DFT results

Within r²SCAN, an O atom (bonded to 3 In and 1 Zn; 3.44 Å from the defect) at an O vacancy holding one H (charge -1; as H on metal; the missing O was bonded to 1 Ga and 2 Zn; nearest metals Ga at 1.8 Å, Zn at 2.1 Å, Zn at 2.6 Å, In at 2.9 Å and Ga at 3.1 Å) in amorphous InGaZnO4 of low density (5.53 g/cm³) (remark: not checked against measurements; a learned potential made the glass; the structure isn't a minimum in HSE06; it may ionize in a larger cell; metals trap two of the electrons, and in HSE06 such forms are almost never as stable as charge +1; includes a lasting rearrangement of the glass; without the cell's charged background, about 0.2 eV higher per unit of positive charge; with the core hole its sign may differ) is found to have an initial-state oxygen 1s core-electron binding energy minus its mean value in the film without defects of -0.04 eV and an O 1s binding energy shift without final-state effects, relative to the same atom in the absence of the defect of 0.05 eV.